| Crystal | Case | Theory | Remark | Result |
|---|---|---|---|---|
| H-segregated Mo(110)/TiN(001) coincidence interface | one solute atom per 0.84 nm², matched at 12:10 surface cells, rotated by 26.2°, TiN strained by -1.9% and -4.1% | RPBE | not checked against measurements; an idealized interface, with no sites tried inside the TiN | segregation energy from an interstitial site in bulk Mo (negative if bound) (most stable site) -0.89 eV |
| C at the Σ13 (510) symmetric tilt grain boundary about [001] in bcc Mo | one solute atom per 0.76 nm² | DFT (PBEsol) | the same calculation in r2SCAN missed its lab check | segregation energy from an interstitial site in bulk Mo (negative if bound) (most stable site) -2.66 eV |
| O impurity at the coincidence interface of (110)-oriented Mo and (0001)-oriented Ti | one solute atom per 1.05 nm², matched at 15:14 surface cells, rotated by 0.4°, Ti strained by 1.4% and -0.6% | RPBE | not checked against measurements; an idealized interface, with no sites tried inside the Ti; the partner has distorted; a lower, rearranged form isn't counted | segregation energy from an interstitial site in bulk Mo (negative if bound) (most stable site) -4.32 eV |
| N at the coincidence interface of Mo(110) with O-terminated α-quartz SiO2(0001) | substituting on the most compressed Mo site, one solute atom per 1.19 nm², matched at 17:6 surface cells, rotated by 4.7°, SiO2 strained by -0.9% and -4.3% | r2SCAN meta-GGA | not checked against measurements; an idealized interface, with no sites tried inside the SiO2; the partner has distorted; the solute relaxes over 1 Å off that site | segregation energy from an interstitial site in bulk Mo (negative if bound) -1.61 eV |
| carbon at the coincidence boundary joining the (110) planes of molybdenum and body-centred cubic tantalum | one solute atom per 0.63 nm², matched at 9:8 surface cells, rotated by 19.5°, Ta strained by 1.1% and 1.1% | RPBE | not checked against measurements; an idealized interface, with no sites tried inside the Ta; an atom of the conductor has entered the other material | segregation energy from an interstitial site in bulk Mo (negative if bound) (most stable site) -1.15 eV |
| interfacial B in the Mo(110)/N-TaN(0001) coincidence interface (N-terminated TaN, WC structure type) | one solute atom per 1.05 nm², matched at 15:14 surface cells, rotated by 0.4°, TaN strained by 1.4% and -0.7% | RPBE | not checked against measurements; an idealized interface, with no sites tried inside the TaN | segregation energy from an interstitial site in bulk Mo (negative if bound) (most stable site) -1.81 eV |
| O segregated to the coincidence interface between Mo(110) and Si-terminated 3C-SiC(111) | one solute atom per 0.84 nm², matched at 6:5 surface cells, rotated by 19.5°, SiC strained by 2.3% and 0.2% | RPBE | not checked against measurements; an idealized interface, with no sites tried inside the SiC | segregation energy from an interstitial site in bulk Mo (negative if bound) (most stable site) -2.17 eV |
| B at the coincidence interface of Mo(110) with β-Si3N4(0001) | one solute atom per 1.05 nm², matched at 15:2 surface cells, rotated by 19.5°, Si3N4 strained by 3.6% and 1.5% | r2SCAN meta-GGA | not checked against measurements; an idealized interface, with no sites tried inside the Si3N4 | segregation energy from an interstitial site in bulk Mo (negative if bound) (most stable site) -1.54 eV |
| H at the coincidence interface of Mo(110) with Al-terminated α-Al2O3(0001) | one solute atom per 0.77 nm², matched at 11:4 surface cells, rotated by 7.1°, Al2O3 strained by 2.4% and -3.9% | r2SCAN meta-GGA | not checked against measurements; an idealized interface, with no sites tried inside the Al2O3; the cell's two interfaces act on each other across the thin layer | segregation energy from an interstitial site in bulk Mo (negative if bound) (most stable site) -1.23 eV |